Calculated properties

HgN2Si [Pna21, No. 33]
functional: DFT-r2SCAN
average volume per atom: 12 Å³ per atom

BiIn3Te2(01-12) surface [P-3m1, No. 164]
functional: r²SCAN+rVV10
work function Φ: 4.3 eV